compound; symmetry; system; functional; remark; result
tetragonal SrCo2Sb2(101) slab; I4/mmm, no. 139; 4.0 Å thick; HISS; -; "mean density of states in a window of roughly ±0.2 eV centred on E_F 0.227 states/eV per atom; spin polarisation in the vicinity of the Fermi level -0.70 %; maximum local spin moment 1.950 μ_B"
monoclinic La6PAs5(010) slab; C2/m, no. 12; 12.9 Å thick; GGA-PBEsol; -; surface formation energy 1.20 J m-2
orthorhombic Ca3Mn2O7; Cmc21, no. 36; point defect Al_Mn, doped with 12.5% aluminum; TASK; not the ground state; "net spin magnetisation per cell 20 μ_B; maximum local spin moment 3.018 μ_B"
TiCo3; -; (0001) film, about 8 Å thick, with Ta for the outermost Ti; WC; -; net spin moment 0.64 μ_B/atom
hexagonal Y6AlTe2; P-62m, no. 189; -; DFT-LDA; -; mean density of states in a window of roughly ±0.2 eV centred on E_F 1.600 states/eV per atom
monoclinic BaInTaO5; C2/c, no. 15; -; GGA-PBEsol; -; calculated E_gap 2.66 eV
monoclinic HfZrN2(010) slab; C2/m, no. 12; 6.3 Å thick; SevenNet-0 (machine-learned potential); -; surface formation energy 2.02 J m-2
rhombohedral Sc2Hf2Co3; R-3m, no. 166; point defect Nb_Sc, 1 out of 8; r²SCAN-L; doubtful: it includes the strain energy of another functional's geometry; energy of substitution 0.81 eV
C54 TiSi2; Fddd, no. 70; -; r²SCAN+D3(BJ); -; mean density of states in a window of roughly ±0.4 eV centred on E_F 0.347 states/eV per atom
triclinic Mo4S3Te5; P1, no. 1; -; r²SCAN+rVV10; -; "lattice parameter a 3.400 angstrom; b-axis length 5.882 angstrom; unit cell dimension c 14.11 angstrom"
SrIrCuZn; R3m; (11-20) surface, 10.7 Å film; DFT-LDA; -; work function 3.77 eV
LaTi2Ga4; -; (100) film, about 14 Å thick (on the ordered crystal's own axes); r²SCAN; -; mean density of states in a window of roughly ±0.2 eV centred on E_F 0.935 states/eV per atom
orthorhombic Ba2Si(010) slab; Pnma, no. 62; 10.5 Å thick; WC; -; CBM depth below vacuum 0.49 eV
orthorhombic ScZnIn2(001) slab; Cmcm, no. 63; 7.4 Å thick; mBEEF; -; work function 4.05 eV
monoclinic VTaO4; C2/m, no. 12; point defect Va_O (q = 0) (site 2 of 4), calculated in a cell of 36 atoms; HSE12s; -; "calculated largest E_g near the Fermi energy 1.021 eV; calculated HOMO-LUMO energy gap ΔE_HL 1.021 eV; net spin magnetisation per cell 14 μ_B; maximum local spin moment 2.188 μ_B"
Ti3Co2Cu; P4/mmm; (110) surface, 4.2 Å film; SOGGA; -; net spin moment 0.00 μ_B/atom
tetragonal LaCu2P2(100) slab; I4/mmm, no. 139; 5.8 Å thick; PET-MAD-S 1.6 (machine-learned potential); -; surface formation energy 1.45 J m-2
orthorhombic Cs2AlH3F2; Amm2, no. 38; -; M05-2X; -; calculated E_gap 6.00 eV
monoclinic K2SbBr5(001) slab; C2, no. 5; 15.7 Å thick; DFT-LDA; doubtful: it includes the strain energy of another functional's geometry; surface formation energy 0.08 J m-2
monoclinic Cu2ZnSiSTe3; Cm, no. 8; point defect Cd_Zn, 1 out of 4; evGW@r²SCAN; -; "calculated largest E_g near the Fermi energy 0.858 eV; calculated HOMO-LUMO energy gap ΔE_HL 0.858 eV"
SnAs; R3m; sheet, 3 layers; DFT-LDA; doubtful; CBM depth below vacuum 4.61 eV
monoclinic BaAgVTe3; P21/m, no. 11; -; MS1; -; "mean density of states in a window of roughly ±0.4 eV centred on E_F 0.222 states/eV per atom; spin polarisation in the vicinity of the Fermi level 78.15 %; maximum local spin moment 2.071 μ_B"
monoclinic Sc4Ni2GaGe4(110) slab; C2/m, no. 12; 11.4 Å thick; GGA-PBEsol; -; surface formation energy 1.83 J m-2
rhombohedral KBrF6(11-20) slab; R-3m, no. 166; 11.5 Å thick; r²SCAN+rVV10; -; IP 8.49 eV
monoclinic TaV5C4(100) slab; C2/m, no. 12; 6.1 Å thick; MACE-MPA-0 (machine-learned potential); -; surface formation energy 2.27 J m-2
orthorhombic Zr3CoGe2(100) slab; Pnma, no. 62; 16.0 Å thick; GGA-PBEsol; -; mean density of states in a window of roughly ±0.2 eV centred on E_F 0.750 states/eV per atom
HfSeH2; R-3m; -; HSE12s+SOC; -; calculated E_gap 1.31 eV
orthorhombic TiNbMo6; Amm2, no. 38; point defect Ti_Mo (q = 0) (site 1 of 4), 32 atoms per supercell, pure elements as reference; GGA-PBEsol; -; defect formation energy -0.08 eV
orthorhombic Ba2TiS3Se; Immm, no. 71; -; PET-OMat-S (machine-learned potential); -; formation energy from the elements -1.71 eV atom⁻¹
rhombohedral TiCoAl2; R-3m, no. 166; -; EAM (force field); -; volume 15.6 A^3/atom
AuCu4; Immm; (010) surface, 3.5 Å film; r²SCAN; doubtful; work function 4.51 eV
rhombohedral TiZrCN; R3m, no. 160; -; r²SCAN; -; mean density of states in a window of roughly ±0.4 eV centred on E_F 0.286 states/eV per atom